Computed values

| Formula | Space group | Functional | Remark | Result | observed |
|---|---|---|---|---|---|
| CsPmSnS3 | P21/m | r²SCAN+rVV10 | - | sulfur 3p occupation number per atom 4.8; S 3p-band center vs. VBM (occupied states) -2.41 eV | - |
| triclinic C17H17NO5 | P-1, #2 | r²SCAN+rVV10 | - | ΔHf -0.27 eV atom⁻¹ | - |
| orthorhombic MnRaN2 | Cmce, #64 | DFT-r2SCAN | - | unsigned on-site spin magnetic moment (Mn, w/ SOC) 1.98 Bohr magnetons | - |
| monoclinic Bi4Sc3Sr2 | P21/c, #14 | r²SCAN+rVV10 | - | shortest Sc–Bi distance 2.97 Å; shortest Sr–Bi distance 3.20 Å | - |
| triclinic AgCoS2O8 | P-1, #2 | r²SCAN+U | - | shear elastic modulus 25.4 GPa; Young's modulus 64.0 GPa; ν 0.26; density 4.27 g/cc; bulk modulus of elasticity 37.7 GPa; AU 1.3 | - |
| tetragonal Fe2Zr3 | P4/mmm, #123 | DFT-r2SCAN | metallic, and in good metals electrons carry most of the heat | Pugh's ratio B/G 2.59; longitudinal sound velocity 4.79 km/s; transverse sound velocity 2.42 km/s; average sound velocity 2.71 km/s; Debye temp. 310 K; minimum lattice thermal conductivity κ_min 0.79 W/m·K | - |
| orthorhombic Ga2Ag3Sr2 | Cmcm, #63 | DFT-r2SCAN | - | unscreened Drude plasma frequency ħω_p 3.58 eV; lowest principal unscreened plasma frequency 2.97 eV; lowest volume plasmon energy Ep 10.73 eV; plasmonic figure of merit −ε′/ε″ at 633 nm 0.31; solar energy absorption of an opaque layer 36 %; visible light transmission (VLT) through a 10 nm film 31 % | - |
| monoclinic Au2Ca4Ba | P21/m, #11 | DFT-r2SCAN | - | DOS at the Fermi level (SOC included) 0.84 per eV per atom | - |
| orthorhombic IrBaSi | Cmce, #64 | DFT-r2SCAN | - | bulk resistivity times mean free path along the axis where the product is largest 156 ×10⁻¹⁶ Ω m² | - |
| orthorhombic CaCl2 | Pnnm, #58 | GW (G₀W₀@r²SCAN) | - | theoretical Eg 9.25 eV | band gap = 10.5 eV (single crystal, XPS and quantum yield) |
| monoclinic Ni5Co2 | C2/c, #15 | DFT-r2SCAN | - | d(log moment)/d(log volume) 0.52; bulk modulus of elasticity 222 GPa | - |
| tetragonal Zn3Au12Cu | P4/mmm, #123 | DFT-r2SCAN | - | bare plasma frequency ωpl 7.29 eV; Fermi-surface rms average of vF 10.7 ×10⁵ m/s; ρ0λ product 10.2 ×10⁻¹⁶ Ω m²; minimum plasma frequency 7.27 eV; max. plasma freq. 7.30 eV; ρλ product along the best axis 10.1 ×10⁻¹⁶ Ω m² | - |
| tetragonal Pt5IrNi4 | P4/mmm, #123 | DFT-r2SCAN | - | mean atoms-in-molecules (AIM) basin volume for Ni 9.9 Å^3; mean atoms-in-molecules (AIM) basin volume for Ir 14.6 Å^3; mean atoms-in-molecules (AIM) basin volume for Pt 16.1 Å^3 | - |
| orthorhombic MoRb3N3 | Cmcm, #63 | DFT-r2SCAN | - | electron effective mass along c 0.23 m_0; electron effective mass me* along the b direction 2.5 m_0; electron effective mass along [100] 2.5 m_0 | - |
| 3C-SiC | F-43m | DFT-HSE06 | - | theoretical Eg 2.23 eV | band gap = 2.4 eV (3C, 300 K) |
| Y5Rh19P12 | P-62m | DFT-r2SCAN | - | bulk resistivity times mean free path along the axis where the product is largest 89.5 ×10⁻¹⁶ Ω m² | - |
| AlC3NH8Cl2 | P-1 | r²SCAN+rVV10 | - | splitting of the top two valence bands 0.10 eV | - |
| C4H14Cl4N2Pd | P21/c | r²SCAN with spin–orbit coupling | - | valence-band spin splitting Δv 0.00 meV; valence-band spin-splitting coefficient α 0.00 eV Å; spin-orbit-induced spin splitting in the conduction band 0.00 meV; coefficient α of the linear-in-k spin splitting in the conduction band 0.00 eV Å | - |
| Hf2RhAl3 | P63/mmc | DFT-r2SCAN | - | EFG tensor eigenvalue Vzz for Al -1.37 ×10²¹ V/m²; ηQ(Al) 0.25; Al quadrupolar coupling constant CQ (absolute value) 4.85 MHz; frequency of the uppermost Al NQR line 1.44 MHz | - |
| KBa2ReO6 | P21/c | r²SCAN shifted to the HSE06 gap | - | direct absorption edge (α = 1 μm⁻¹) 3.83 eV; theoretical absorption onset relative to the band gap 0.32 eV; direct absorption edge (α = 10 μm⁻¹) 4.11 eV; coefficient of direct absorption for 589 nm light 0.00 per μm; limiting efficiency of a 0.5-micrometre-thick solar cell based on the direct absorption spectrum 0.3 % | - |
| orthorhombic Ag2La7Te2 | Imm2, #44 | DFT-r2SCAN | - | mean atoms-in-molecules (AIM) basin volume for La 30.8 Å^3; mean atoms-in-molecules (AIM) basin volume for Ag 36.3 Å^3; mean atoms-in-molecules (AIM) basin volume for Te 41.4 Å^3 | - |
| cubic Ge3P4 | P-43m, #215 | r²SCAN shifted to the HSE06 gap | - | refractive index n (λ → ∞) 3.65; ε_inf 13.3; index of refraction n for 589 nm light 4.28; direct absorption edge (α = 1 μm⁻¹) 1.18 eV; theoretical absorption onset relative to the band gap 0.41 eV; direct absorption edge (α = 10 μm⁻¹) 1.99 eV | - |
| Sr2RhPdAl6 | R-3m | DFT-r2SCAN | - | volume-normalized absorption cross section of a small nanosphere in water (400–700 nm) 16 μm²/μm³; volume-normalized absorption cross section of a small nanosphere in water (700–1350 nm) 4.9 μm²/μm³ | - |
| orthorhombic ZnV2O9P2 | Pnma, #62 | r²SCAN+U | - | ∂Eg/∂p -8.6 meV/GPa; theoretical band gap volume deformation potential 0.49 eV; theoretical direct band gap deformation potential ∂Eg,dir/∂ln V 0.46 eV; d(log moment)/d(log volume) 0.01; bulk modulus of elasticity 57.5 GPa | - |